Simulation summary

amorphous SiO2 with a surface OH density of 4.1 nm⁻², band of the Si-O stretch of OH bonded to Si (mixed with the bend of OH bonded to Si; motion of the slab's own bonds; the higher in wavenumber of 2 such; one mode per cell) at the reacting site before the step O-H* + O-SiH3* → (O)2SiH2* + H2 (earlier: SiH3(NiPr2) binds at O-H and loses NiPr2 as HNiPr2), computational cell 1.5 nm² in area | rev-vdW-DF2 (remark: not checked against measurements; one small patch, and a learned potential made the glass) | surface-normal component of the infrared intensity per cell: 8.4 km/mol
Si(111), with one OH on each top Si atom, band of the O-H stretch of OH bonded to Si (3 modes per cell) at the reacting site after the step O-H* + HfCl4 → O-HfCl3* + HCl, 1.2 nm² cell | PBEsol (remark: not checked against measurements; an idealized termination; the product may have lower forms) | surface-normal component of the infrared intensity per cell: 44 km/mol
β-Si3N4(0001) with 6.0 NH2 and 6.0 NH per nm², band of the bend of NH bonded to two Si (the lower in wavenumber of 2 such; one mode per cell) at the reacting site after the step N-H* + N-Hf(NH2)3* → (N)2Hf(NH2)2* + NH3 (earlier: HfCl4 binds at N-H and loses Cl as HCl, then NH3 replaces the grafted group's Cl with NH2, releasing HCl (three times)), 1.5 nm² cell | r2SCAN+rVV10 (remark: not checked against measurements; the product may have lower forms; less sure, as it couples to atoms that were held) | surface-normal component of the infrared intensity per cell: 4.5 km/mol
Ge(100)-(2×1):H,SH (one of each per dimer, SH at the same end of every dimer in a row), band of the bend of SH bonded to Ge (the lower in wavenumber of 2 such; one mode per cell) at the reacting site before the step S-H* + SiMe3(NMe2) → S-SiMe3* + HNMe2, computational cell 1.3 nm² in area | PBEsol (remark: not checked against measurements) | surface-normal component of the infrared intensity per cell: 0.0 km/mol
amorphous InGaZnO4 with a surface OH density of 6.9 nm⁻², band of the O-H stretch of hydrogen-bonded OH bonded to Ga and In (one mode per cell) at the reacting site before the step O-H* + WF6 → O-WF5* + HF, computational cell 1.2 nm² in area | PBEsol (remark: not checked against measurements; one small patch, and a learned potential made the glass; rough, from few k-points) | IR intensity per cell summed over both in-plane directions: 2200 km/mol
pristine Ru(0001) slab, band of the Ta-N stretch of N bonded to two C and Ta (2 modes per cell) at the reacting site after the step Ta(NMe2)5 → Ta(NMe2)4* + NMe2*, computational cell 1.0 nm² in area | r2SCAN+rVV10 (remark: not checked against measurements; the product may have lower forms) | surface-normal component of the infrared intensity per cell: 6.8 km/mol